First-principles data

| Compound | Space group | System | Method | Average surface energy of the two slab faces [J/m2] | Mean direction-averaged surface stress (tensile positive) [N/m] |
|---|---|---|---|---|---|
| W2FeB2 (100) surface | #127 | outermost layer Fe, subsurface B and, on the other side, outermost layer B, subsurface W | r²SCAN | 3.31 | 3.2 |
| Sc4AsS2 | Cmcm | (001) surface, ending in Sc over S, Sc and S and, on the other side, ending in ScAs over Sc | r²SCAN | 1.22 | 0.4 |
| Co5Si (010) surface | #59 | outermost layer CoSi, subsurface 2 Co and, on the other side, outermost layer 2 Co, subsurface 2 Co | r²SCAN | 2.22 | 1.9 |
| chromium germanium carbide MAX phase (10-11) surface | #194 | outermost layer Ge, subsurface Cr and C and, on the other side, outermost layer Cr, subsurface C | r²SCAN | 1.71 | 2.6 |